Calculations on the reaction CHC(O)O* → CHCO* + O* on Cu(111) with RPBE//rev-vdW-DF2 (remark: not checked against measurements) yield a surface reaction energy ΔE, each adsorbate in its own cell of -0.04 eV.

With r²SCAN with spin–orbit coupling + Boltzmann transport with a constant mean free path, we obtain for Zr2InN (P63/mmc) (r2SCAN structure) (remark: the same calculation in r2SCAN missed its lab check) an effective carrier density derived from the magnitude of the averaged Hall coefficient at 295 K of 1.88 ×10²² cm⁻³ and a μ_H(295 K) per nm of mean free path of 1.80 cm²/(V s).

With r²SCAN on r²SCAN+rVV10 geometries, we obtain for a surface F atom (bonded to 2 Ti; 0.6 Å below the surface's top heavy atom; one of 6 alike) of rutile TiO2 (110) surface after fluorination (5.2 × 10¹⁴ terminal and 5.2 × 10¹⁴ bridging F atoms/cm²) (remark: one of several forms of this termination; the surface is metastable, as it has a lower form) a ground-state q_Bader(F) of -0.68 e and an atoms-in-molecules (AIM) charge on F with the core vacancy present and its charge counted of 0.01 e.

With r²SCAN+rVV10, we obtain for one Na atom on unsupported monolayer 1H-MoS2 with a 21.8° tilt boundary of pentagon-heptagon pairs, S-S bonded (where it lands, in a periodic sheet of 120 atoms) (remark: the cell has a second, opposite boundary; the spin state depends on the k-mesh) a HOMO energy referenced to vacuum at the atom-bearing face of -5.06 eV and a LUMO energy referenced to vacuum at the atom-bearing face of -4.99 eV.

With transition-state theory on PBE0-D3(BJ), we obtain for the gas-phase reaction Ta(NEtMe)5 + H2O → Ta(NEtMe)4(OH) + HNEtMe (remark: not checked against measurements; the reactants first form a complex; the barrier from the reactants' complex may be much higher) a log10 of the reaction frequency per molecule (s⁻¹) in 100 Pa of co-reactant at 200 °C of 2.0, a log10 of the reaction frequency per molecule (s⁻¹) in 100 Pa of co-reactant at 300 °C of 2.0 and a log10 of the reaction frequency per molecule (s⁻¹) in 100 Pa of co-reactant at 400 °C of 2.0.

Calculations on wurtzite-type Al0.75Sc0.25N containing Zr at 6.25% of cation sites and charge-balancing cation vacancies at 2.08% of cation sites ((0001) film at +2% biaxial strain, one quasi-random Al32Sc12Zr3N48 cell, single domain) with r2SCAN (remark: not checked against measurements) yield an elastic constant C11 of 284 GPa, an elastic constant C12 of 133 GPa, an elastic constant C13 of 122 GPa, an elastic constant C33 of 180 GPa and an elastic constant C44 of 118 GPa.

Calculations on C_N in β-trisilicon tetranitride (P63/m) (in its lowest form at each charge) with HSE06 (remark: not checked against measurements) yield a shift of the defect formation energy on -1.5% hydrostatic volume change, q = -1, Fermi level pinned at the valence band maximum of 88 meV, a shift of the defect formation energy on +1.5% hydrostatic volume change, q = -1, Fermi level pinned at the valence band maximum of -88 meV, a formation enthalpy change of the defect in charge state -1 with -2% equibiaxial strain in the (001) plane, Fermi energy at the valence-band edge of 112 meV, a formation enthalpy change of the defect in charge state -1 with +2% equibiaxial strain in the (001) plane, Fermi energy at the valence-band edge of -126 meV, an E_form(ε = -1%) − E_form(ε = 0), uniaxial σ ∥ [100], q = -1, E_F = E_V, lowest-energy orientation of -43 meV and an E_form(ε = +1%) − E_form(ε = 0), uniaxial σ ∥ [100], q = -1, E_F = E_V, lowest-energy orientation of -50 meV.

With r2SCAN, we obtain for a near-interface N dangling bond back-bonded to three Ga for Si3N4 on polar GaN faces (0.8 Å into the GaN from interface 2, the N face, (000-1), of GaN against Si3N4, total charge +1, reaction: N-H + H on an anion → bare N + H2) (remark: one path at one site in one model; more than one step, with one saddle converged; only H's modes are counted; not checked against measurements) a zero-point energy correction to the forward activation energy, with hydrogen of -0.280 eV, a zero-point energy correction to the forward activation energy, with deuterium of -0.198 eV, a ZPE correction to the reverse activation energy (H) of -0.024 eV, a zero-point vibrational energy correction to the reverse activation barrier, deuterium isotope of -0.017 eV, a reaction ZPE change, products minus reactants, with ¹H of -0.256 eV and a ZPE correction to ΔE_rxn with D in place of H of -0.181 eV.

Calculations on the reaction Al(C2H5)2* → Al(C2H5)* + C2H5* on Al/Sc-terminated Al3Sc(111) with rev-vdW-DF2 yield an aluminum-carbon distance in the activated complex (bond being broken) of 2.52 angstrom, a magnitude of the imaginary vibrational wavenumber at the saddle point, slab kept rigid of 112 cm-1 and a ZPE correction to the forward barrier of -0.03 eV.

With harmonic transition-state theory on RPBE//rev-vdW-DF2, we obtain for the surface reaction NHCHCHN_ads → NCHCHN_ads + H_ads on NiAl(110), Al/Ni termination a log10(k_1/s⁻¹), forward step, T = 200 °C of 1.9, a log10(k_1/s⁻¹), forward step, T = 300 °C of 3.8, a log10(k_1/s⁻¹), forward step, T = 400 °C of 5.1 and a log10 of the reverse rate constant in s⁻¹ at 300 °C, per site at unit coverages of 3.7.

Calculations on an O atom (neighbours Ga at 1.95 Å (which has 5 O), Ga at 2.09 Å (5 O), In at 2.13 Å (4 O), In at 2.32 Å (6 O); 2.85 Å from the defect) at interstitial H (charge -1; as H on metal; nearest metals In at 1.8 Å, In at 2.6 Å, In at 3.2 Å, In at 3.4 Å and Ga at 3.4 Å) in a-InGaZnO (In:Ga:Zn = 1:2:1) with r²SCAN ΔSCF (remark: not checked against measurements; a learned potential made the glass; usually not the lowest form at this charge; without the cell's charged background, about 0.2 eV higher per unit of positive charge) yield an O 1s core-level binding energy shift relative to the O average in the defect-free film of -0.16 eV.

Calculations on anatase-phase TiO2 with 2 Sc substituted for Ti and 1 O atom removed in a cell of 12 formula units (lowest arrangement found, stress-free, space group P1, the ideal anatase cell's axes a ≤ b, single domain at 0 K and fixed strain) with r²SCAN+rVV10 with PBEsol's Born charges and ε∞ (remark: this method missed its lab check; the cell is polar, so this may be a frozen ferroelectric's response) yield an orientationally averaged static dielectric constant of 34.8, a zero-frequency relative permittivity along a of 38.8, a zero-frequency dielectric constant for E ∥ b of 44.1 and a static ε_r along c of 21.3.

Calculations on cyclo[CCCHCHCHCH](ads) → CCHCHCHCHC(ads) on Rh(111) with RPBE//rev-vdW-DF2 (remark: the barrier may be too low, as DFT didn't follow the whole path) yield a forward activation barrier from the adsorbed reactant of 0.80 eV.

With B2GP-PLYP-D3(BJ)//ωB97X-D3(BJ), we obtain for the dissociation of CrO2F2 into CrO2F and F in the gas phase (remark: not checked against measurements; the double hybrid and the other functionals disagree; spin-contaminated) a dissociation energy at 0 K of 7.36 eV.

With HSE06-D3(BJ)//r²SCAN+rVV10, we obtain for the reaction [C2H3O2]* + CoCp2 → C5H5* + [C2H3O2]Co(C5H5) (CoCp2 = bis(cyclopentadienyl)cobalt) at a full inhibitor layer of acetic acid (bound by AcOH + OH* → C2H3O2* + H2O; 0.7 per nm²) on methylated amorphous SiO2 (a model of SiOCH), with 2.8 Si-CH3 and 1.4 OH per nm² (1.45 nm² cell) (remark: not checked against measurements; one patch of a glass that a learned potential made; the slab may have a lower form) a ΔE, separated reactants → separated products of 1.21 eV.

Calculations on CF2 adsorbed on W(110), with half a layer of O in threefold hollows (2×1) (coverage 0.88 per nm², intact) with r²SCAN+rVV10 (remark: at best metastable, as a reacted form is lower in r2SCAN+rVV10) yield a shortest F(adsorbate)-W(surface) bond length of 2.32 angstrom, a shortest C(adsorbate)-W(surface) bond length of 2.10 angstrom and a largest-magnitude change in C-F bond length on adsorption (signed) of 0.182 angstrom.